crystal	symmetry	system	method	remark	magnetic moment [μB/atom]
Co₃Ti₄	R3̄	-	DFT (r2SCAN)	-	0.52
FeRuBi₂O₆	P4/mmm	-	HSE12s	-	0.61
Ru5CoNi2	I4/mmm	at 4 GPa	DFT (PBEsol)	-	0.22
U2RuGa8	P4/mmm	+1.6% uniaxial strain along [001]	PBEsol+SOC	not the ground state; doubtful	0.21